Simulation summary

According to r2SCAN, Pt2GaPb2 (space group P-3m1, no. 164) has a mass density of 12.51 g/cm3, an energy relative to the most stable decomposition products of 74 meV atom⁻¹, a cohesive energy of the solid of 4.32 eV per atom and a density of states at the Fermi level of 0.47 per eV per atom.